DFT results

GW (G0W0@PBE) gives trigonal ScInAlN3 (space group P3m1) a theoretical minimum direct energy gap of 3.475 eV.

BLYP predicts that L12 Pt3Ga (remark: doubtful) has a density of states within about 0.2 eV of the Fermi energy of 0.793 states/eV per atom.

PET-OMat-S (machine-learned potential) gives orthorhombic MnFe2 (space group Fmmm) (remark: without LO-TO splitting) a highest phonon wavenumber at q = 0 (without LO–TO splitting) of 278 1/cm.

PBE+D3(BJ) predicts that trigonal Al4TeSeS2 (space group P3m1) ([11-20] axis strained uniaxially by +3%) has an avg. transverse strain εT of -0.757 %.

MACE-MPA-0 (machine-learned potential) predicts that YSc2Al2As5 (space group R3m) has a lowest optical phonon frequency at Γ (imaginary shown as negative) of 45.03 1/cm.

BLYP+D3(BJ) predicts that KLaSn2O6 (space group P4/mmm) (+1% biaxial strain in the (110) plane) has an E(ε) − E(0) of 2.432 meV atom⁻¹ and a mean in-plane stress σ∥ (positive = tensile) of 2.746 GPa.

PBE gives monoclinic Al4GaP4Sb (space group Cm) a shortest Al–X distance (X in the first shell) of 2.377 Å and a distance from Al to its farthest first-shell neighbor of 2.651 Å.

r²SCAN predicts that monoclinic YFeVO4 (space group P21/m) has a maximum local spin moment of 3.680 Bohr magnetons.